DFT results

Q: What does r2SCAN give for Ba4IrO6 (space group R-3c)?
A: The electron effective mass mn* (density of states) is 21 m0, the effective density of states in the conduction band at 300 K is 2.5e+21 per cm³, the energy of the next same-spin conduction band above the lowest conduction band is 0.00 eV, the effective mass of a hole (m*h) is 4.8 m0, the DOS effective mass m*_DOS (holes) is 5.1 m0 and the effective density of states in the valence band at 300 K is 2.9e+20 per cm³.